{"formula": "Cs3NbTeS3", "sg": "P1", "case": "spin-paired calculation", "xc": "r2SCAN+rVV10", "calculated minimum direct band gap [eV]": 2.13}
{"formula": "RbMoS2", "sg": "P21/m", "xc": "hybrid DFT (HSE06)", "calculated minimum direct band gap [eV]": 1.44, "calculated E_g^SOC [eV]": 1.40}
{"formula": "Cs2RbCuWSeS4", "sg": "P21/m", "xc": "r2SCAN+rVV10", "calculated minimum direct band gap [eV]": 0.81}
{"formula": "Bi2Si3S9", "sg": "P63/m", "xc": "HSE06+D3", "calculated minimum direct band gap [eV]": 2.77, "calculated E_g^SOC [eV]": 2.44, "mass density [g/cm³]": 3.79, "ΔE vs. competing phases [meV per atom]": 152}